Relaxed structures from a DFT study of O3 adsorbed on GaAs(110), with one OH on each top Ga and one H on each top As

They can include metastable forms and reference structures, such as a clean host or a free molecule. Learned potentials proposed many of the starting structures, and made any amorphous part.

A slab (As30Ga30H24O15), relaxed in r2SCAN+rVV10 with the first 42 atoms held:
99
Lattice="11.9803 0 0 0 11.2952 0 0 0 29" pbc="T T F"
H 0.693 4.458 5.005
H 4.683 4.457 5.003
H 8.671 4.458 5
H 0.688 10.106 5.002
H 4.677 10.106 5
H 8.676 10.107 5.001
O 3.862 4.509 5.504
O 7.853 4.507 5.505
O 11.853 4.505 5.507
O 3.858 10.156 5.505
O 7.857 10.155 5.505
O 11.848 10.156 5.504
H 2.028 2.266 5.864
H 6.022 2.264 5.863
H 10.014 2.266 5.864
H 2.027 7.912 5.863
H 6.022 7.912 5.863
H 10.016 7.911 5.863
Ga 0.007 5.607 6.942
Ga 4 5.609 6.94
Ga 7.993 5.608 6.941
Ga 0.006 11.257 6.94
Ga 3.999 11.257 6.94
Ga 7.994 11.256 6.94
As 2.003 1.36 7.065
As 5.997 1.359 7.064
As 9.991 1.36 7.066
As 2.004 7.007 7.065
As 5.997 7.007 7.065
As 9.991 7.006 7.065
Ga 1.995 2.848 9.015
Ga 5.989 2.847 9.014
Ga 9.982 2.848 9.015
As 0 4.254 8.992
As 3.993 4.253 8.988
As 7.986 4.253 8.988
Ga 1.995 8.495 9.015
Ga 5.989 8.495 9.014
Ga 9.983 8.493 9.014
As -0.001 9.901 8.988
As 3.993 9.901 8.988
As 7.987 9.9 8.988
Ga -0.001 0.053 10.94
Ga 3.991 0.019 10.981
Ga 7.996 0.002 10.992
As 2.002 1.44 11.028
As 5.997 1.419 10.998
As 9.977 1.438 11.017
Ga 0.003 5.649 10.991
Ga 4.021 5.637 11.001
Ga 7.953 5.647 10.994
As 2.013 7.04 10.972
As 9.967 7.036 10.979
As 5.986 7.102 11.012
As 11.961 9.714 12.78
Ga 5.991 2.802 13.022
Ga 2 2.851 13.04
Ga 9.988 2.874 13.005
As 4.014 4.249 13.01
As 0.01 4.266 12.986
As 7.966 4.253 12.995
Ga 2.077 8.445 12.954
Ga 9.902 8.401 12.994
Ga 5.992 8.579 12.981
As 8.021 9.944 13.02
As 3.973 9.955 12.998
O 11.971 10.899 14.132
As 2.027 7.013 14.924
As 5.998 7.098 14.907
As 6.001 1.276 14.953
Ga 0.05 5.589 15.046
Ga 7.928 5.619 15.028
Ga 4.044 5.652 15.035
As 9.989 6.945 14.975
Ga 8.133 0.011 15.079
As 9.89 1.726 15.147
Ga 3.888 11.263 15.072
As 2.092 1.648 15.176
O 0.526 10.162 15.406
H 9.149 2.81 15.9
H 2.796 2.732 15.964
H 6.019 2.237 16.115
H 9.97 7.904 16.134
H 2.063 7.959 16.09
H 5.998 7.985 16.121
O 3.896 9.951 16.32
Ga 11.965 1.275 16.41
O 7.648 4.489 16.434
O 8.235 10.086 16.412
O 0.132 4.436 16.462
O 3.985 4.623 16.529
O 11.805 10.666 16.466
H 0.997 4.491 16.888
H 4.87 4.46 16.876
H 9.024 10.232 16.946
H 3.743 10.266 17.216
H 8.049 4.792 17.254
O 11.877 1.875 18.093
H 11.699 2.822 18.064

A slab (As30Ga30H24O15), relaxed in r2SCAN+rVV10 with the first 42 atoms held:
99
Lattice="11.9803 0 0 0 11.2952 0 0 0 29" pbc="T T F"
H 0.693 4.458 5.005
H 4.683 4.457 5.003
H 8.671 4.458 5
H 0.688 10.106 5.002
H 4.677 10.106 5
H 8.676 10.107 5.001
O 3.862 4.509 5.504
O 7.853 4.507 5.505
O 11.853 4.505 5.507
O 3.858 10.156 5.505
O 7.857 10.155 5.505
O 11.848 10.156 5.504
H 2.028 2.266 5.864
H 6.022 2.264 5.863
H 10.014 2.266 5.864
H 2.027 7.912 5.863
H 6.022 7.912 5.863
H 10.016 7.911 5.863
Ga 0.007 5.607 6.942
Ga 4 5.609 6.94
Ga 7.993 5.608 6.941
Ga 0.006 11.257 6.94
Ga 3.999 11.257 6.94
Ga 7.994 11.256 6.94
As 2.003 1.36 7.065
As 5.997 1.359 7.064
As 9.991 1.36 7.066
As 2.004 7.007 7.065
As 5.997 7.007 7.065
As 9.991 7.006 7.065
Ga 1.995 2.848 9.015
Ga 5.989 2.847 9.014
Ga 9.982 2.848 9.015
As 0 4.254 8.992
As 3.993 4.253 8.988
As 7.986 4.253 8.988
Ga 1.995 8.495 9.015
Ga 5.989 8.495 9.014
Ga 9.983 8.493 9.014
As -0.001 9.901 8.988
As 3.993 9.901 8.988
As 7.987 9.9 8.988
Ga 0 0.032 10.957
Ga 3.979 -0.001 10.991
Ga 7.996 0.009 10.984
As 1.999 1.43 11.012
As 5.985 1.409 10.999
As 9.98 1.427 11.018
Ga 7.957 5.649 11
Ga 4.025 5.655 10.986
Ga 11.975 5.666 10.972
As 2.011 7.048 10.988
As 5.991 7.111 11.008
As 9.969 7.055 10.992
As 0.019 9.732 12.847
As 11.965 4.242 12.926
Ga 5.971 2.794 13.019
Ga 9.968 2.842 13.018
Ga 2.007 2.884 12.982
As 7.954 4.239 12.995
As 4.018 4.272 12.982
Ga 2.072 8.396 13.023
Ga 9.918 8.422 13.015
Ga 5.979 8.604 12.965
As 8.021 9.94 13.005
As 3.946 9.954 13.028
O 0.053 10.977 14.129
As 5.996 7.128 14.876
As 5.977 1.268 14.959
Ga 0.005 5.48 15.004
Ga 7.906 5.626 15.012
As 2.013 6.896 14.988
As 9.986 6.922 14.976
Ga 3.827 0.031 15.089
Ga 4.1 5.614 15.051
Ga 8.09 11.26 15.066
As 9.864 1.673 15.161
As 2.135 1.803 15.15
O 11.529 10.318 15.52
H 9.116 2.763 15.896
H 2.922 2.879 15.866
H 6 2.23 16.118
H 9.971 7.871 16.144
H 6.013 7.995 16.104
O 11.919 4.074 16.187
H 1.99 7.832 16.166
O 8.11 9.959 16.33
Ga 0.021 1.586 16.384
O 7.54 4.523 16.429
O 3.628 10.131 16.433
O 4.333 4.554 16.498
O 0.25 10.915 16.503
H 5.28 4.492 16.697
H 2.749 10.243 16.816
H 0.088 4.232 17.128
H 7.995 4.77 17.24
H 8.224 10.297 17.223
O 0.032 2.162 18.096
H 0.116 1.436 18.72

A slab (As30Ga30H24O15), relaxed in r2SCAN+rVV10 with the first 42 atoms held:
99
Lattice="11.9803 0 0 0 11.2952 0 0 0 29" pbc="T T F"
H 0.693 4.458 5.005
H 4.683 4.457 5.003
H 8.671 4.458 5
H 0.688 10.106 5.002
H 4.677 10.106 5
H 8.676 10.107 5.001
O 3.862 4.509 5.504
O 7.853 4.507 5.505
O 11.853 4.505 5.507
O 3.858 10.156 5.505
O 7.857 10.155 5.505
O 11.848 10.156 5.504
H 2.028 2.266 5.864
H 6.022 2.264 5.863
H 10.014 2.266 5.864
H 2.027 7.912 5.863
H 6.022 7.912 5.863
H 10.016 7.911 5.863
Ga 0.007 5.607 6.942
Ga 4 5.609 6.94
Ga 7.993 5.608 6.941
Ga 0.006 11.257 6.94
Ga 3.999 11.257 6.94
Ga 7.994 11.256 6.94
As 2.003 1.36 7.065
As 5.997 1.359 7.064
As 9.991 1.36 7.066
As 2.004 7.007 7.065
As 5.997 7.007 7.065
As 9.991 7.006 7.065
Ga 1.995 2.848 9.015
Ga 5.989 2.847 9.014
Ga 9.982 2.848 9.015
As 0 4.254 8.992
As 3.993 4.253 8.988
As 7.986 4.253 8.988
Ga 1.995 8.495 9.015
Ga 5.989 8.495 9.014
Ga 9.983 8.493 9.014
As -0.001 9.901 8.988
As 3.993 9.901 8.988
As 7.987 9.9 8.988
Ga 3.989 0.016 10.978
Ga 7.977 0.003 10.992
As 1.989 1.411 11
As 5.99 1.419 11.011
As 9.99 1.404 10.997
Ga 3.985 5.664 10.966
Ga 8.017 5.671 10.976
Ga 11.961 5.67 10.985
As 1.989 7.065 11.002
As 5.998 7.054 10.983
As 9.986 7.122 11.011
Ga 0.012 11.277 11.006
As 3.994 4.217 12.91
As 3.957 9.68 12.857
Ga 1.961 2.868 12.951
Ga 6.03 2.868 12.978
Ga 9.988 2.856 12.966
As 8.013 4.285 12.965
As 11.965 4.289 12.98
Ga 6.052 8.395 13.023
Ga 9.979 8.599 12.988
As 0.067 9.906 13.033
As 7.935 9.944 13.026
Ga 1.916 8.276 13.141
O 4.02 10.912 14.24
As 9.998 1.349 14.902
Ga 3.853 5.59 14.894
As 10.024 7.091 14.872
Ga 8.092 5.623 15.034
Ga 0.053 5.679 15.015
As 5.983 6.872 14.959
As 1.861 1.733 15.113
As 6.137 1.722 15.134
Ga 0.086 11.283 15.067
Ga 7.939 11.29 15.087
As 2.01 7.094 15.284
O 4.233 10.257 15.531
H 1.067 2.833 15.796
H 6.929 2.806 15.843
H 2.715 9.181 15.964
H 10.016 2.271 16.092
H 5.964 7.826 16.125
H 10.018 7.968 16.095
Ga 3.995 2.184 16.243
O 3.959 4.157 16.213
O 2.978 10.116 16.169
O 11.604 4.51 16.375
O 8.279 4.542 16.477
O 7.885 10.152 16.489
O 11.911 10.172 16.49
H 9.221 4.465 16.687
H 8.713 10.155 16.981
H 4.064 4.432 17.134
H 0.005 4.776 17.218
H 0.549 10.384 17.196
O 3.948 2.067 18.034
H 4.354 1.271 18.386

A slab (As30Ga30H24O15), relaxed in r2SCAN+rVV10 with the first 42 atoms held:
99
Lattice="11.9803 0 0 0 11.2952 0 0 0 29" pbc="T T F"
H 0.693 4.458 5.005
H 4.683 4.457 5.003
H 8.671 4.458 5
H 0.688 10.106 5.002
H 4.677 10.106 5
H 8.676 10.107 5.001
O 3.862 4.509 5.504
O 7.853 4.507 5.505
O 11.853 4.505 5.507
O 3.858 10.156 5.505
O 7.857 10.155 5.505
O 11.848 10.156 5.504
H 2.028 2.266 5.864
H 6.022 2.264 5.863
H 10.014 2.266 5.864
H 2.027 7.912 5.863
H 6.022 7.912 5.863
H 10.016 7.911 5.863
Ga 0.007 5.607 6.942
Ga 4 5.609 6.94
Ga 7.993 5.608 6.941
Ga 0.006 11.257 6.94
Ga 3.999 11.257 6.94
Ga 7.994 11.256 6.94
As 2.003 1.36 7.065
As 5.997 1.359 7.064
As 9.991 1.36 7.066
As 2.004 7.007 7.065
As 5.997 7.007 7.065
As 9.991 7.006 7.065
Ga 1.995 2.848 9.015
Ga 5.989 2.847 9.014
Ga 9.982 2.848 9.015
As 0 4.254 8.992
As 3.993 4.253 8.988
As 7.986 4.253 8.988
Ga 1.995 8.495 9.015
Ga 5.989 8.495 9.014
Ga 9.983 8.493 9.014
As -0.001 9.901 8.988
As 3.993 9.901 8.988
As 7.987 9.9 8.988
Ga 3.992 0.018 10.986
Ga 7.978 0.003 10.992
As 1.991 1.413 10.991
As 5.991 1.42 11.013
As 9.991 1.401 11.002
Ga 3.985 5.679 10.957
Ga 8.016 5.659 10.985
Ga 11.952 5.677 10.978
As 1.983 7.071 11.013
As 6.003 7.055 10.982
As 9.978 7.122 11.008
Ga 0.014 11.28 10.995
Ga 1.963 2.927 12.892
As 4.001 4.248 12.905
As 3.945 9.686 12.878
Ga 10 2.826 12.991
Ga 6.017 2.872 12.978
As 8.02 4.26 12.975
As 11.946 4.303 12.973
Ga 6.04 8.39 13.026
Ga 9.98 8.588 12.991
As 0.074 9.892 13.006
As 7.935 9.929 13.018
Ga 1.929 8.26 13.179
O 3.963 10.835 14.307
As 9.976 1.291 14.946
Ga 3.82 5.604 14.908
As 10.025 7.08 14.87
Ga 0.122 0.02 14.984
As 1.835 1.813 15.04
Ga 8.088 5.615 15.031
Ga 0.083 5.685 15.02
As 5.976 6.859 14.956
As 6.085 1.713 15.137
Ga 7.861 11.258 15.07
As 2.003 7.13 15.349
O 4.077 9.945 15.539
H 1.017 2.892 15.725
H 6.885 2.788 15.852
H 10.022 2.228 16.125
H 5.976 7.823 16.114
H 9.966 7.972 16.083
Ga 3.927 2.186 16.236
O 3.97 4.16 16.218
O 11.578 4.504 16.362
O 7.852 10.06 16.426
O 0.614 10.182 16.35
H 2.384 10.232 16.403
O 8.305 4.528 16.468
O 3.328 10.542 16.538
H 9.253 4.461 16.656
H 4.04 4.441 17.14
H 11.978 4.737 17.205
H 0.217 10.38 17.203
H 7.397 10.385 17.209
O 3.899 2.062 18.028
H 3.874 1.149 18.325

A slab (As30Ga30H24O15), relaxed in r2SCAN+rVV10 with the first 42 atoms held:
99
Lattice="11.9803 0 0 0 11.2952 0 0 0 29" pbc="T T F"
H 0.693 4.458 5.005
H 4.683 4.457 5.003
H 8.671 4.458 5
H 0.688 10.106 5.002
H 4.677 10.106 5
H 8.676 10.107 5.001
O 3.862 4.509 5.504
O 7.853 4.507 5.505
O 11.853 4.505 5.507
O 3.858 10.156 5.505
O 7.857 10.155 5.505
O 11.848 10.156 5.504
H 2.028 2.266 5.864
H 6.022 2.264 5.863
H 10.014 2.266 5.864
H 2.027 7.912 5.863
H 6.022 7.912 5.863
H 10.016 7.911 5.863
Ga 0.007 5.607 6.942
Ga 4 5.609 6.94
Ga 7.993 5.608 6.941
Ga 0.006 11.257 6.94
Ga 3.999 11.257 6.94
Ga 7.994 11.256 6.94
As 2.003 1.36 7.065
As 5.997 1.359 7.064
As 9.991 1.36 7.066
As 2.004 7.007 7.065
As 5.997 7.007 7.065
As 9.991 7.006 7.065
Ga 1.995 2.848 9.015
Ga 5.989 2.847 9.014
Ga 9.982 2.848 9.015
As 0 4.254 8.992
As 3.993 4.253 8.988
As 7.986 4.253 8.988
Ga 1.995 8.495 9.015
Ga 5.989 8.495 9.014
Ga 9.983 8.493 9.014
As -0.001 9.901 8.988
As 3.993 9.901 8.988
As 7.987 9.9 8.988
Ga 0.004 0.032 10.957
Ga 3.982 0.008 10.986
Ga 7.999 0 10.99
As 2.001 1.43 11.021
As 5.993 1.409 10.999
As 9.982 1.427 11.009
Ga 4.019 5.646 10.998
Ga 0.007 5.666 10.972
Ga 7.95 5.657 10.989
As 9.969 7.045 10.987
As 2.012 7.057 10.993
As 5.984 7.111 11.009
As 11.968 9.732 12.847
As 0.017 4.242 12.925
Ga 2.02 2.846 13.023
Ga 5.992 2.796 13.019
Ga 9.979 2.88 12.975
As 4.022 4.253 12.998
As 7.959 4.259 12.982
Ga 2.066 8.415 13.024
Ga 9.912 8.403 13.014
Ga 5.995 8.603 12.966
As 3.956 9.945 13.01
As 8.03 9.95 13.022
O 11.93 10.976 14.13
As 5.997 7.126 14.878
As 6.005 1.27 14.959
Ga 0.028 5.481 15.003
Ga 7.903 5.627 15.016
As 2.021 6.915 14.985
As 9.994 6.904 14.98
Ga 8.147 0.021 15.08
As 9.852 1.783 15.133
Ga 4.096 5.613 15.054
Ga 3.887 11.268 15.073
As 2.124 1.691 15.176
O 0.465 10.32 15.516
H 9.063 2.866 15.834
H 2.87 2.777 15.919
H 6.008 2.232 16.117
H 6.009 7.994 16.105
O 0.015 4.071 16.183
H 9.993 7.849 16.153
H 2.01 7.859 16.156
O 3.88 9.955 16.324
Ga 11.956 1.585 16.383
O 7.512 4.533 16.433
O 8.354 10.127 16.431
O 4.312 4.551 16.502
O 11.746 10.915 16.502
H 5.255 4.496 16.716
H 9.226 10.257 16.823
H 0.126 4.234 17.128
H 8.013 4.731 17.23
H 3.806 10.281 17.225
O 11.884 2.155 18.096
H 0.058 1.437 18.716

A slab (As30Ga30H24O12), relaxed in r2SCAN+rVV10 with the first 42 atoms held:
96
Lattice="11.9803 0 0 0 11.2952 0 0 0 29" pbc="T T F"
H 0.693 4.458 5.005
H 4.683 4.457 5.003
H 8.671 4.458 5
H 0.688 10.106 5.002
H 4.677 10.106 5
H 8.676 10.107 5.001
O 3.862 4.509 5.504
O 7.853 4.507 5.505
O 11.853 4.505 5.507
O 3.858 10.156 5.505
O 7.857 10.155 5.505
O 11.848 10.156 5.504
H 2.028 2.266 5.864
H 6.022 2.264 5.863
H 10.014 2.266 5.864
H 2.027 7.912 5.863
H 6.022 7.912 5.863
H 10.016 7.911 5.863
Ga 0.007 5.607 6.942
Ga 4 5.609 6.94
Ga 7.993 5.608 6.941
Ga 0.006 11.257 6.94
Ga 3.999 11.257 6.94
Ga 7.994 11.256 6.94
As 2.003 1.36 7.065
As 5.997 1.359 7.064
As 9.991 1.36 7.066
As 2.004 7.007 7.065
As 5.997 7.007 7.065
As 9.991 7.006 7.065
Ga 1.995 2.848 9.015
Ga 5.989 2.847 9.014
Ga 9.982 2.848 9.015
As 0 4.254 8.992
As 3.993 4.253 8.988
As 7.986 4.253 8.988
Ga 1.995 8.495 9.015
Ga 5.989 8.495 9.014
Ga 9.983 8.493 9.014
As -0.001 9.901 8.988
As 3.993 9.901 8.988
As 7.987 9.9 8.988
Ga 3.976 0.005 10.99
Ga 8.004 0.003 10.99
As 1.968 1.381 10.975
As 5.991 1.397 10.985
As 10.011 1.38 10.972
Ga -0.001 5.686 10.95
Ga 3.993 5.679 10.975
Ga 7.984 5.681 10.978
As 1.991 7.087 11.011
As 5.989 7.093 10.996
As 9.988 7.086 11.012
Ga 0 11.18 11.096
Ga 2.032 2.827 12.921
Ga 5.981 2.841 12.944
Ga 9.954 2.82 12.92
As -0.001 4.191 12.881
As 4.002 4.265 12.956
As 7.973 4.251 12.957
Ga 1.861 8.541 12.989
Ga 10.12 8.543 12.989
Ga 5.993 8.566 12.951
As 3.935 9.882 12.988
As 8.048 9.886 12.99
As 0.001 10.074 13.281
As 5.978 1.328 14.884
Ga 0.009 5.501 14.892
As 1.987 6.929 14.918
As 9.998 6.924 14.923
As 5.988 7.066 14.866
Ga 4.042 5.604 15.013
Ga 7.934 5.599 14.987
Ga 3.936 11.221 15.013
Ga 8.008 11.221 15.029
As 2.126 1.648 15.073
As 9.853 1.619 15.059
H 2.883 2.728 15.826
H 9.102 2.706 15.809
H 6.003 2.227 16.093
H 5.974 7.924 16.103
Ga 11.972 2.084 16.186
O 0.022 4.074 16.197
H 1.921 7.768 16.168
H 10.055 7.772 16.168
O 7.671 4.463 16.404
O 4.004 10.071 16.418
O 4.145 4.553 16.492
O 8.061 10.163 16.5
H 5.072 4.413 16.723
H 7.197 10.12 16.922
H 0.137 4.321 17.124
H 7.943 4.847 17.243
H 3.669 10.458 17.232
O 0.053 1.906 17.976
H 11.338 1.346 18.329

A slab (As30Ga30H24O12), relaxed in r2SCAN+rVV10 with the first 42 atoms held:
96
Lattice="11.9803 0 0 0 11.2952 0 0 0 29" pbc="T T F"
H 0.693 4.458 5.005
H 4.683 4.457 5.003
H 8.671 4.458 5
H 0.688 10.106 5.002
H 4.677 10.106 5
H 8.676 10.107 5.001
O 3.862 4.509 5.504
O 7.853 4.507 5.505
O 11.853 4.505 5.507
O 3.858 10.156 5.505
O 7.857 10.155 5.505
O 11.848 10.156 5.504
H 2.028 2.266 5.864
H 6.022 2.264 5.863
H 10.014 2.266 5.864
H 2.027 7.912 5.863
H 6.022 7.912 5.863
H 10.016 7.911 5.863
Ga 0.007 5.607 6.942
Ga 4 5.609 6.94
Ga 7.993 5.608 6.941
Ga 0.006 11.257 6.94
Ga 3.999 11.257 6.94
Ga 7.994 11.256 6.94
As 2.003 1.36 7.065
As 5.997 1.359 7.064
As 9.991 1.36 7.066
As 2.004 7.007 7.065
As 5.997 7.007 7.065
As 9.991 7.006 7.065
Ga 1.995 2.848 9.015
Ga 5.989 2.847 9.014
Ga 9.982 2.848 9.015
As 0 4.254 8.992
As 3.993 4.253 8.988
As 7.986 4.253 8.988
Ga 1.995 8.495 9.015
Ga 5.989 8.495 9.014
Ga 9.983 8.493 9.014
As -0.001 9.901 8.988
As 3.993 9.901 8.988
As 7.987 9.9 8.988
Ga 3.995 5.685 10.947
Ga 0.014 0.005 10.991
Ga 7.968 0.002 10.991
As 2.024 1.379 10.973
As 5.962 1.381 10.973
As 9.98 1.398 10.985
Ga 7.986 5.678 10.978
Ga 11.978 5.681 10.98
As 2.002 7.085 11.01
As 5.986 7.089 11.011
As 9.982 7.092 10.997
Ga 3.993 11.18 11.095
Ga 1.97 2.822 12.92
Ga 6.028 2.826 12.919
Ga 9.973 2.84 12.946
As 3.996 4.192 12.879
As 11.967 4.247 12.953
As 7.997 4.269 12.963
Ga 2.134 8.541 12.986
Ga 5.855 8.544 12.99
Ga 9.974 8.564 12.953
As 0.057 9.876 12.985
As 7.925 9.892 12.995
As 3.992 10.074 13.28
As 10.002 1.328 14.887
Ga 4.001 5.502 14.889
As 2.01 6.921 14.916
As 5.978 6.934 14.922
As 9.986 7.061 14.868
Ga 8.031 5.608 15.024
Ga 11.929 5.592 14.981
Ga 0.06 11.217 15.007
Ga 7.964 11.228 15.037
As 1.882 1.639 15.071
As 6.135 1.631 15.061
H 1.123 2.723 15.816
H 6.883 2.718 15.816
H 10.022 2.228 16.095
H 10.028 7.916 16.106
Ga 4.013 2.087 16.186
O 3.992 4.078 16.198
H 2.067 7.768 16.163
H 5.909 7.776 16.17
O 11.668 4.458 16.399
O 0 10.065 16.412
O 8.118 4.557 16.503
O 7.893 10.174 16.508
H 9.042 4.411 16.742
H 8.767 10.056 16.894
H 4.177 4.321 17.115
H 11.975 4.825 17.234
H 0.301 10.465 17.233
O 3.972 1.913 17.977
H 4.676 1.357 18.322
